Calculated properties

formula & symmetry & case & method & remark & result & experimental value \\
\hline
AuAl & Cmmm & - & r2SCAN & - & E$_f$ -0.27 eV/atom & AuAl (phase not stated): formation enthalpy = -18.5 kcal/mol (298 K) \\
InGaN$_2$ & #31 & +2% [010] uniaxial strain & MACE-MPA-0 (machine-learned potential) & - & strain energy per atom 3.295 meV/atom; uniaxial stress (tension positive) 3.897 GPa & - \\
NaAlTe2 & I4/mcm & at 1 GPa & PBEsol & doubtful & harmonic average of the effective mass of holes over crystal directions 0.455 m₀ & - \\
RuCoSi$_4$ & #123 & at a pressure of 8 GPa & PBE & - & V/N 13.3 Å³/atom & - \\
BaO & P4/nmm & - & LDA & - & frequency of the lowest Γ-point optical mode (negative values denote imaginary frequencies) 118.8 cm-1 & - \\
TiCrNi$_2$C$_2$ & #189 & - & PBE & - & maximum spin magnetic moment on a single atom 0.930 μ_B & - \\
Ga$_5$P$_2$As$_2$Sb & #160 & biaxial ε$_∥$ = +3%, (0001) plane & PBE & - & strain perpendicular to the (0001) plane -1.224 % & - \\
Ga$_2$AlN$_3$ & #156 & biaxial ε$_∥$ = +2%, (0001) plane & r2SCAN & - & conduction-band effective mass 0.21 m₀ & - \\